Calculations on YScAl2N4 [Pmmm] with r2SCAN+rVV10 yield a volume per atom of 11.0 Å³/atom.

Calculations on In2Al3As2Sb3 [Cm] with HSE06@PBE yield a calculated largest gap near EF of 1.167 eV and a calculated E_LUMO − E_HOMO of 1.167 eV.

With DFT (PBEsol), we obtain for GeSn5N8 [Pm] (remark: doubtful: the gap is so narrow that the bands may be inverted) an effective mass of electrons of 0.11 m₀.

With DFT (PBE), we obtain for the (11-20) face of InGaPSb [P3m1] (8.4 Å thin film) an electron affinity χ of 3.85 eV.

With PBE+D3(BJ), we obtain for As on the Bi site (site 1 of 2) in Bi3Se4 [R-3m] (site fraction 1/12) a substitutional energy of 0.79 eV.

Calculations on a (110) film of NaI (about 11 Å thick, with Li for the outermost Na) with DFT (PBEsol) yield a calculated lowest direct bandgap of 3.168 eV.

With DFT (PBE), we obtain for YSc3AlN5 [Imm2] an average distance between Al and its 6 nearest neighbours of 2.188 Å.

Calculations on the (010) face of AlBN2 [Cm] (5.4 Å thin film) with DFT (PBE) yield an E_vac − E_VBM of 5.08 eV.

Calculations on the (10-10) surface of wurtzite CdTe [P63mc] (7.9 Å film) with DFT-LDA (remark: doubtful: it includes the strain energy of another functional's geometry) yield a surface energy per unit area of 0.31 J/m².

Calculations on Bi substituting for Te in Mg2STe [Cm] (under +2.4% of biaxial strain in the (11-20) plane (on the ordered crystal's own axes), 1 in 8) with DFT (PBE) yield a unit-cell edge length a of 7.654 Å, a b lattice parameter of 4.184 Å, a lattice parameter c of 7.187 Å, a mean distance between the dopant and its 4 nearest neighbours of 2.847 Å and a per-atom volume change ΔV/V0 of -1.008 %.

Calculations on the (010) surface of CrTiHfN3 [Imm2] (4.3 Å film) with vdW-DF-cx (remark: doubtful: it includes the strain energy of another functional's geometry) yield a surface energy per unit area of 1.68 J/m².

With MACE-MPA-0+D3(BJ) (machine-learned potential), we obtain for In on the Cd site (site 3 of 5) in ordered CdS0.8Se0.2 [Cm] (site fraction 1/15) a substitutional energy of 0.23 eV.